Simulation summary

- Tb2ZnSb4 (P-4m2): PBEsol fully quasi-harmonic average linear thermal expansivity at room temperature using the PBEsol functional 13.6 ppm/°C, magnitude ratio of negative to positive mode contributions to the CTE at room temperature (PBEsol) 0.0 %
- orthorhombic RbZr2F9 (No. 62): r2SCAN net magnetic moment μ 0.00 μB/atom